Computed values

Task: estimate the HSE06 defect energies in mass action result for InSe, doped with 10^17.5 cm⁻³ Cd, grown at 600 °C with anion share 0.
Answer: log10 of the hole concentration in cm⁻³ 1.253 and log10 of the compensating charge concentration in cm⁻³ 17.74

Q: What does our DFT code (r2SCAN) give for as-grown Si:B (B concentration 10^17.9 cm⁻³, growth at 750 °C) (remark: an upper limit)?
A: The log10 of the compensating charge concentration in cm⁻³ is 12.

Task: estimate the r2SCAN result for RhIr$_{4}$CuIn$_{2}$B$_{2}$ in P4/mbm.
Answer: ρ 14.85 g/cc, energy above the lowest-energy combination of other phases 77 meV atom⁻¹, atomisation energy per atom 5.71 eV/atom and DOS at the Fermi level 0.27 per eV per atom

Task: estimate the r2SCAN+rVV10 result for KLiPt in P4/nmm.
Answer: ρ 5.87 g/cc, energy above the lowest-energy combination of other phases 246 meV atom⁻¹ and atomisation energy per atom 3.04 eV/atom

Task: estimate the r2SCAN result for PrIrGe in P4/nmm.
Answer: V/N 21 Å³/atom

Task: estimate the r2SCAN, with faces that a learned potential relaxed and DFT didn't result for KTmS2 in R-3m.
Answer: energy of formation of a 5 nm nanocrystal based on surface slabs optimised with an ML potential instead of DFT -2.070 eV/atom

Q: What does PBE give for CaScGa$_{2}$ in Pmmn?
A: The magnetic moment per atom is 0.0 μB per atom.

Q: What does VASP (PBE) give for the cation-first junction between GaIn$_{3}$AsSb$_{3}$ and underlying InAs held at +0% strain (remark: positive if it keeps its carrier in the second material)?
A: The valence-band discontinuity ΔE$_{V}$ is -0.548 eV and the CB offset is 0.382 eV.